First-principles data

## Ti3Bi4O12 (I4/mmm, no. 139)
hybrid DFT (HSE06) results
theoretical minimum direct band gap: 3.66 eV

## WSn2MgO6 (R3, no. 146)
DFT (r2SCAN) results
net magnetization: 0.00 μB per atom

## BiSbCl4 (P1, no. 1)
r2SCAN+rVV10 results
V/N: 28.0 Å^3/atom

## Pt4Mg3Sc (Im-3m, no. 229)
DFT (r2SCAN) results
theoretical band-gap energy: 0.00 eV

## Sr2SiSeS3 (P2_1, no. 4)
DFT (r2SCAN) results
density: 3.46 g/cm³
energy relative to competing phases: 19 meV per atom
cohesive energy of the solid: 4.56 eV atom⁻¹

## cubic perovskite Rh3YB
DFT (r2SCAN) results
density: 9.32 g/cm³
energy relative to competing phases: -52 meV per atom
cohesive energy of the solid: 6.15 eV atom⁻¹
electronic density of states at the Fermi level N(E_F): 0.60 per eV per atom

## In2BeF4 (Pnma, no. 62)
hybrid DFT (HSE06) results
theoretical band-gap energy: 3.07 eV

## WO2F2 (Fmm2, no. 42)
DFT (r2SCAN) results
V/N: 13.1 Å^3/atom

## TaBaS3 (P6_3/mmc, no. 194)
r2SCAN+rVV10 results
transparency bandwidth above the lowest plasmon energy: 0.86 eV
width of the photon-energy range with indefinite permittivity: 0.44 eV
chroma in the L*a*b* color space: 6
CIE 1976 lightness (L*): 61
a*: -5
b* color value (+ yellow, − blue): -3

## CsV3O12Se2 (P6_3, no. 173)
DFT (r2SCAN) results
d_h: 3.9 pC/N
minimum principal piezoelectric strain coefficient for a field along the polar axis: 1.1 pC/N
largest shear piezoelectric strain constant: 1.6 pC/N
largest squared coupling factor of the thickness-shear mode: 0.0 %

## CsLaO2 (P63/mmc)
DFT (PBEsol) results
density: 6.15 g/cm³

## AlKCs2P2 (Ibam, no. 72)
r2SCAN+rVV10 results
net magnetization: 0.00 μB per atom

## tetragonal MnFeAs (P4/nmm)
DFT (r2SCAN) results
E_form: -0.29 eV atom⁻¹

## Bi4O7 (Cmcm, no. 63), no spin
r2SCAN+rVV10 results
E_form: -1.22 eV atom⁻¹

## ordered Rb0.5K0.5Se (P-62m, no. 189), gap: HSE06, wavelength: 480, thickness: 500
HSE06 (with PBE's spin-orbit coupling added) results
theoretical difference between the minimum direct and fundamental band gaps including spin–orbit coupling: 0.37 eV

## Pb2SiSe4 (P2/c, no. 13)
DFT (r2SCAN) results
electron effective mass m*: 0.90 m_0